{"compound": "LaNi", "space_group": "Cmcm", "method": "DFT (PBEsol)", "theoretical band gap [eV]": 0.00, "lab value": "band gap = 0 eV (a metal, no gap)"}
{"compound": "MgYCu3Ag", "space_group": "R3m", "method": "PET-OMAD-S (machine-learned potential)", "remark": "without LO-TO splitting", "highest zone-center phonon frequency [cm-1]": 258}